With LAK, we obtain for CaCu2O3 (Pmmn) (-1.5% uniaxial strain along [100]) a density of states within about 0.4 eV of the Fermi level of 0.279 states/eV per atom.
With r2SCAN+SOC, we obtain for SrLa$_3$Mg$_4$ intermetallic (#65) a density of states within about 0.4 eV of the Fermi level of 0.998 states/eV per atom.
With HSE, we obtain for CrSnS2 (R-3m) (spins 120° spiral) a density of states within about 0.4 eV of the Fermi level of 0.184 states/eV per atom, a largest spin moment on one atom of 2.731 μB and an energy relative to the parallel start of -1.189 meV per Cr atom.
With WC, we obtain for NiSb$_4$Te$_7$ (#164) (under 8 GPa pressure) (remark: doubtful: the average over energy may be far from the value at the Fermi level itself, and can even change the other way) a density of states within about 0.4 eV of the Fermi level of 0.447 states/eV per atom.
Calculations on AlMn intermetallic (#123) ((001) biaxial strain, ε = -1.2%) with r²SCAN (remark: not the ground state) yield a density of states within about 0.4 eV of the Fermi level of 1.145 states/eV per atom and a largest spin moment on one atom of 2.566 μB. As measured, unstrained AlMn (τ, P4/mmm) has an ordered moment of 1.94 μB (for Mn).
With PBEsol+SOC, we obtain for the chromium telluride CrTe$_5$ (#63) a density of states within about 0.4 eV of the Fermi level of 0.501 states/eV per atom, a largest spin moment on one atom of 2.509 μB and a largest orbital moment on one atom, in size of 0.015 μB.
Calculations on PbTa$_5$C$_3$Ge$_3$ (#156) with DFT-LDA yield a density of states within about 0.4 eV of the Fermi level of 0.586 states/eV per atom.
Calculations on Pd$_9$HfPb$_2$ intermetallic (#164) with DFT-LDA yield a density of states within about 0.4 eV of the Fermi level of 0.238 states/eV per atom.
Calculations on L12 ScGa$_3$ (#221) with HSE yield a density of states within about 0.4 eV of the Fermi level of 0.337 states/eV per atom.
With BEEF-vdW, we obtain for Y$_6$Ag$_4$AlGa intermetallic (#12) ((010) biaxial strain, ε = +2.4%) a density of states within about 0.4 eV of the Fermi level of 0.914 states/eV per atom.
Calculations on LaInBi$_2$ intermetallic (#191) with GGA-PBEsol (remark: doubtful) yield a density of states within about 0.4 eV of the Fermi level of 0.287 states/eV per atom.
Calculations on the barium nickel oxide BaNi$_4$O$_8$ (#166) with PBEsol+SOC yield a density of states within about 0.4 eV of the Fermi level of 0.606 states/eV per atom, a largest spin moment on one atom of 1.068 μB and a largest orbital moment on one atom, in size of 0.081 μB.
With r²SCAN, we obtain for Cu$_2$HgSnSe$_2$Te$_2$ (#1) a density of states within about 0.4 eV of the Fermi level of 0.123 states/eV per atom.
Calculations on WPd$_9$Au$_2$ intermetallic (#139) with TPSS (remark: doubtful) yield a density of states within about 0.4 eV of the Fermi level of 0.908 states/eV per atom.
With SOGGA, we obtain for V$_2$Co$_4$PtGeSi$_4$ (#107) (under 5 GPa pressure) a density of states within about 0.4 eV of the Fermi level of 0.692 states/eV per atom, a spin polarisation near the Fermi level of 7.82 % and a largest spin moment on one atom of 0.415 μB.
With r2SCAN+D3(BJ), we obtain for Al$_2$In$_4$N$_3$As$_3$ (#38) a density of states within about 0.4 eV of the Fermi level of 0.111 states/eV per atom.
With HSE, we obtain for Pt$_{10}$CoNi intermetallic (#10) (remark: not the ground state) a density of states within about 0.4 eV of the Fermi level of 0.521 states/eV per atom, a spin polarisation near the Fermi level of 2.48 % and a largest spin moment on one atom of 2.528 μB.
With SCAN, we obtain for the platinum selenide PtSe$_2$ (#205) a density of states within about 0.4 eV of the Fermi level of 0.573 states/eV per atom.
With SCAN+rVV10, we obtain for ZrV3S5Te3 (P3m1) a density of states within about 0.4 eV of the Fermi level of 0.393 states/eV per atom, a spin polarisation near the Fermi level of 25.34 % and a largest spin moment on one atom of 1.252 μB.
Calculations on MnCo$_3$Al$_2$ intermetallic (#164) (+3% [0001] uniaxial strain, lateral dimensions fixed) with AM05 yield a density of states within about 0.4 eV of the Fermi level of 0.687 states/eV per atom, a spin polarisation near the Fermi level of 49.19 % and a largest spin moment on one atom of 2.620 μB.
With HSE, we obtain for Rh$_4$PtNi intermetallic (#6) a density of states within about 0.4 eV of the Fermi level of 0.471 states/eV per atom, a spin polarisation near the Fermi level of -44.68 % and a largest spin moment on one atom of 1.500 μB.
Calculations on NbRuCoAl$_9$ intermetallic (#146) with SOGGA yield a density of states within about 0.4 eV of the Fermi level of 0.561 states/eV per atom, a spin polarisation near the Fermi level of -22.10 % and a largest spin moment on one atom of 1.059 μB.
With r²SCAN, we obtain for CrPt$_4$ intermetallic (#2) a density of states within about 0.4 eV of the Fermi level of 1.115 states/eV per atom and a largest spin moment on one atom of 2.865 μB.
With r²SCAN, we obtain for Ti$_3$Fe$_3$CN$_5$ (#156) (in the Ti$_3$Al$_3$CN$_5$ lattice) a density of states within about 0.4 eV of the Fermi level of 0.515 states/eV per atom, a spin polarisation near the Fermi level of -53.55 % and a largest spin moment on one atom of 3.597 μB.